## (benzene)(1,3-cyclohexadiene)ruthenium adsorbed on bare monoclinic WO3(001), undissociated, 0.92 molecules/nm²
r2SCAN+rVV10 results
remark: not checked against measurements; the gap nearly closes, so it's sensitive to the cell and method
ΔE_ads (negative means binding): -1.44 eV

## AlI adsorbate on the RhAl(110) slab with mixed Al–Rh termination and a pre-existing Cl adlayer of 6.9 atoms/nm², 1.01 nm² of surface per periodic cell
r2SCAN+rVV10//rev-vdW-DF2 results
remark: the same calculation in rev-vdW-DF2 missed its lab check on clean surfaces; an adsorbed state may be short-lived
binding energy to the surface (negative if bound): -3.69 eV
E_ads − E_ads(clean surface), positive if weaker: -0.07 eV